- α-Al2O3(0001) bearing 15.3 bridging OH per nm² (hydroxylated), reaction O-Al(iBu)2* + H2O → O-Al(iBu)(OH)* + isobutane (co-reactant's ligand exchange; following O-H* + Al(iBu)3 → O-Al(iBu)2* + isobutane; the grafted Al is bonded to one O and one OH of the surface), periodic cell with a 1.37 nm² cross section: r2SCAN+rVV10 zero-point correction to the activation barrier (from the adsorbed state) -0.07 eV, zero-point correction to the transition-state energy (relative to the separated reactants) 0.02 eV, zero-point correction to the adsorption energy before reaction 0.10 eV, zero-point correction to the reaction energy (from the separated reactants to the separated products) 0.12 eV
- Si0.5Ge0.5(100), with OH on each dimer's Si and H on its Ge, on alternate sides of the row, etch step (*GeH)(*Si)2Si(OH) + H2O(g) + H2O(g) → (*GeH)(*Si)Si(OH)2 + *SiH + H2O(g) (H2O breaking the Si-Si back bond, with a second H2O as the proton's relay), at the Si that starts bonded to O at 1.66, Si at 2.35, Si at 2.36 and Ge at 2.47 Å, whose 2.36 Å bond breaks, 1.22 nm² cell: r2SCAN+rVV10 (remark: one random arrangement of the alloy) zero-point correction to the activation barrier (from the adsorbed state) -0.10 eV, zero-point correction to the transition-state energy (relative to the separated reactants) 0.09 eV, zero-point correction to the co-adsorption energy of both molecules before reaction 0.20 eV, zero-point correction to the reaction energy (from the separated reactants to the separated products) 0.04 eV
- InN (000-1) surface, 2×2, In adatoms, otherwise adsorbate-free, reaction NH3(g) → NH2* + H* (dissociative adsorption; NH2 goes to the In adatom and H to the N rest atom) at an adatom and the nearest rest atom (bare In and bare N), 1.30 nm² slab cell: r2SCAN+rVV10 zero-point correction to the activation barrier (from the adsorbed state) -0.14 eV, zero-point correction to the transition-state energy (relative to the separated reactants) -0.04 eV, zero-point correction to the adsorption energy before reaction 0.10 eV, zero-point correction to the reaction energy (from the separated reactants to the product) 0.06 eV
- β-Si3N4(0001) at a coverage of 6.0 F nm⁻² plus 6.0 NH nm⁻², ligand transfer F* + Hhfac → hfac* + HF, which hands hfac to a top Si atom (originally bonded to 3 N and 1 F), lateral cell area of 1.50 nm²: r2SCAN+rVV10 zero-point correction to the activation barrier (from the adsorbed state) -0.07 eV, zero-point correction to the transition-state energy (relative to the separated reactants) -0.07 eV, zero-point correction to the adsorption energy before reaction 0.01 eV
- α-cristobalite SiO2(101) surface with 4.9 single silanol groups/nm², reaction O-BF2* + H2O → O-BF(OH)* + HF (co-reactant's ligand exchange; following O-H* + BF3 → O-BF2* + HF; the grafted B is bonded to one O of the surface), periodic cell with a 1.63 nm² cross section: r2SCAN+rVV10 zero-point correction to the activation barrier (from the adsorbed state) -0.09 eV, zero-point correction to the transition-state energy (relative to the separated reactants) 0.06 eV, zero-point correction to the adsorption energy before reaction 0.15 eV, zero-point correction to the reaction energy (from the separated reactants to the separated products) 0.00 eV
- GaAs (110) surface, otherwise clean, reaction C2H5* + H* → C2H6(g) (recombinative desorption) at two bonded surface atoms (Ga-C2H5 and As-H), 1.35 nm² slab cell: r2SCAN+rVV10 zero-point correction to the activation barrier -0.07 eV, zero-point correction to the reaction energy (to the separated products) 0.06 eV
- MgF2 (110), ligand transfer F* + SiBr4 → Br* + SiFBr3, which hands Br to a top Mg atom (originally bonded to 5 F), lateral cell area of 1.58 nm²: r2SCAN+rVV10 zero-point correction to the activation barrier (from the adsorbed state) -0.02 eV, zero-point correction to the transition-state energy (relative to the separated reactants) -0.02 eV, zero-point correction to the adsorption energy before reaction 0 eV
- W(110) with 0.9 I/nm² on the terrace, etch step *W + *I → WI(g) (the W is an adatom, and takes I from the terrace), lateral cell area of 1.13 nm²: r2SCAN+rVV10 (remark: the saddle may be that of another motion) zero-point correction to the activation barrier -0.01 eV
- bare AlN(11-20), reaction Si2H6(g) → SiH3* + SiH3* (dissociative adsorption; SiH3 goes to the N atom and SiH3 to the Al atom) at two bonded surface atoms (bare Al and bare N), periodic cell with a 1.07 nm² cross section: r2SCAN+rVV10 zero-point correction to the activation barrier (from the adsorbed state) -0.05 eV, zero-point correction to the transition-state energy (relative to the separated reactants) 0.00 eV, zero-point correction to the adsorption energy before reaction 0.05 eV, zero-point correction to the reaction energy (from the separated reactants to the product) 0.07 eV
- SrO-terminated tetragonal SrTiO3(001), hydroxylated with 3.3 μ2-OH (Sr–OH–Sr) and 3.3 lattice OH nm⁻², etch step *Ti + *OH + HF(g) + NH3(g) → *Ti-F + H2O(g) + NH3(g) (HF turning OH into H2O, with NH3 as the proton's relay, with its F going to Ti), lateral cell area of 1.21 nm²: r2SCAN+rVV10 (remark: the saddle covers only a later part of the step; the surface is metastable, as it has a lower form) zero-point correction to the activation barrier (from the start of the path) -0.04 eV, zero-point correction to the transition-state energy (relative to the separated reactants) 0.20 eV
- F-covered bixbyite In2O3(111) with 3.4 F atoms per nm², ligand transfer F* + AlCl(CH3)2 → CH3* + AlFCl(CH3), which hands CH3 to a top In atom (originally bonded to 3 O and 3 F; already with 2 CH3 in place of as many F; already 2.7 Å from its original site), lateral cell area of 1.78 nm²: r2SCAN+rVV10 (remark: the reagent may bind far more strongly at the surface's O) zero-point correction to the activation barrier (from the adsorbed state) -0.01 eV, zero-point correction to the adsorption energy before reaction 0.01 eV
- HfO2 (amorphous, OH coverage 6.7 nm⁻²), reaction O-TiCl3* + H2O → O-TiCl2(OH)* + HCl (co-reactant's ligand exchange; following O-H* + TiCl4 → O-TiCl3* + HCl; the grafted Ti is bonded to one O and one OH of the surface), periodic cell with a 1.19 nm² cross section: r2SCAN+rVV10 (remark: one patch of a glass that a learned potential made) zero-point correction to the activation barrier (from the adsorbed state) 0.00 eV, zero-point correction to the transition-state energy (relative to the separated reactants) 0.08 eV, zero-point correction to the adsorption energy before reaction 0.08 eV, zero-point correction to the reaction energy (from the separated reactants to the separated products) -0.05 eV
- bare InP(110), reaction H2S → SH* + H* (dissociative adsorption), 1.47 nm² cell: r2SCAN+rVV10 zero-point correction to the activation barrier (from the adsorbed state) -0.09 eV, zero-point correction to the transition-state energy (relative to the separated reactants) -0.03 eV, zero-point correction to the adsorption energy before reaction 0.06 eV, zero-point correction to the reaction energy (from the separated reactants to the product) 0.05 eV
- hydroxylated wurtzite ZnO(0001), OH_br density = 5.6 nm⁻² (br = bridging), reaction O-Ga(NMe2)2* + H2O → O-Ga(NMe2)(OH)* + HNMe2 (co-reactant's ligand exchange; following O-H* + Ga(NMe2)3 → O-Ga(NMe2)2* + HNMe2; the grafted Ga is bonded to one O and one OH of the surface), 1.08 nm² slab cell: r2SCAN+rVV10 (remark: the polar slab has an unscreened field) zero-point correction to the activation barrier (from the adsorbed state) -0.13 eV, zero-point correction to the transition-state energy (relative to the separated reactants) 0.01 eV, zero-point correction to the adsorption energy before reaction 0.13 eV, zero-point correction to the reaction energy (from the separated reactants to the separated products) 0.08 eV
- Si(100)-(2×1), with one Cl on each dimer atom, etch step Cl(g) → Cl (on its neighbour Si), with the surface's Si-Si parted (the first reaction of Cl• near the C-Si back bond of (*Si)2CCl2; once the site has reacted with 1 Cl2; C in place of the reacting Si atom), 1.18 nm² cell: r2SCAN+rVV10 (remark: a structure isn't fully relaxed; includes the strain of a crowded layer; its electronic state is in doubt; the etchant has already bound at the start; the saddle may be that of another motion) zero-point correction to the activation barrier (from an intermediate) -0.03 eV
- Nb(110) with 3.3 F per nm² on its terrace, etch step *NbF + *F → NbF2(g) (the Nb is an adatom, and takes F from the terrace), 1.23 nm² cell: r2SCAN+rVV10 zero-point correction to the activation barrier -0.02 eV